(101) face of alpha-cristobalite SiO2 carrying 4.9 hydroxyls per square nanometre as single silanols, Ir atom (in C6H8Ir; bonded to 4 C, and to O of the surface) of the adsorbed product of the step O-H* + Ir(MeCp)(chd) → O-Ir(chd)* + MeCpH (chd = 1,3-cyclohexadiene), coverage 0.61 per nm² by r2SCAN ΔSCF on r2SCAN+rVV10 geometries (remark: its lab check passed, but had no case like this; its calibration, in a metal, may not carry over; the product may have lower forms; less sure for a transition metal in a compound) → E_B(Ir 4f7/2) (adsorbate-free surface E_vac = 0, calibrated to one experimental line) 67.24 eV